Simulation summary

Compound	Space group	Case	Functional	Remark	Result	measured
GeSiO4	Cmmm	-	DFT (PBEsol)	-	ΔHf -2.2 eV atom⁻¹	-
VTaNb2N4	P-6m2	ordered P-6m2 structure with 9% unlike-atom pairs	LAK	-	density of electronic states g(E) within roughly 0.4 eV on either side of the Fermi level 0.109 states/eV per atom	-
PBr3	P63	-	HSE06@PBE	-	calculated lowest direct bandgap 4.063 eV	-
Sr2ZrNbO6	I4/m	-	DFT (PBEsol)	-	density of electronic states g(E) within roughly 0.2 eV on either side of the Fermi level 0.241 states/eV per atom	-
hafnium germanate	P4/nbm	-	MACE-MPA-0 (machine-learned potential)	-	ΔHf -2.7 eV atom⁻¹	-
ordered BaZr0.5Ti0.5O3	Fm-3m	-1.5% [111] uniaxial strain	r2SCAN meta-GGA	doubtful	harmonic average of the effective mass of holes over crystal directions 1.249 m_e	-
In2GaAlP4	Cm	-3% biaxial strain in the (001) plane	r2SCAN meta-GGA	-	calculated energy gap 1.5 eV	unstrained Al0.25Ga0.25In0.5P (alloy, F-43m): band gap 2.25 eV (disordered alloy, at direct-indirect crossover composition)
collinsite (Ca2MgH4P2O10)	-	(001) in-plane biaxial strain of +2%	DFT (PBEsol)	-	E_strained − E_unstrained 3.729 meV per atom; avg. in-plane stress (+ = tension) 3.327 GPa	-
ordered In0.5Al0.5As	Pmn21	-	DFT (PBEsol)	-	volume per atom 25 A^3/atom	-
ordered NiW0.75Mo0.25O4	C2	-	PBE+U	-	volume per atom 11 A^3/atom	-
Cd3SeTe2	P63mc	-	DFT (PBE)	-	ΔHf -0.5 eV atom⁻¹	-
Ti3Sn	Pm-3m	-	WC	-	bulk elastic modulus 124 GPa	-